Calculations on an unsupported (111) nanosheet comprising 6 cationic layers of orthorhombic Pca21-ZrO2 (polar axis c, with 1 × (OH⁻ added on the positive face and H⁺ added on the negative face), doped with 2 N for O and 1 O vacancy per 46 Å² cell, dopants in the outermost cation layer at the polarization's negative face) with PBEsol on r²SCAN+rVV10 geometries (remark: the same calculation in r2SCAN+rVV10 missed its lab check; includes a lasting rearrangement of the host; the doped film is only metastable with the dopants in the middle) yield a segregation energy from the film's middle (negative if favorable) of -0.530 eV per N. With LDA on r²SCAN+rVV10 geometries, we obtain for a free-standing (001) slab of antipolar orthorhombic (Pbca) Hf0.5Zr0.5O2 with 6 cation layers (indexed on a 10.0 × 5.2 × 5.1 Å cell, Hf and Zr in alternate planes, bare, doped with 2 N for O and 1 O vacancy per 53 Å² cell, dopants in the outermost cation layer) (remark: the same calculation in r2SCAN+rVV10 missed its lab check; includes a lasting rearrangement of the host; the doped film is only metastable with the dopants in the middle; includes a lasting rearrangement of the host with the dopants in the middle; includes a rearrangement of a face with the dopants in the middle) a segregation energy from the film's middle (negative if favorable) of -0.586 eV per N. Calculations on a free-standing (100) film of 6 cation layers cut from β (C2/m) Ga2O3 (indexed on a 12.2 × 3.0 × 5.8 Å cell, 2×1 cell, bare, doped with 2 N for O and 1 O vacancy per 35 Å² cell, dopants in the outermost cation layer) with r²SCAN+rVV10 (remark: this method missed its lab check) yield a segregation energy from the film's middle (negative if favorable) of -0.033 eV per N.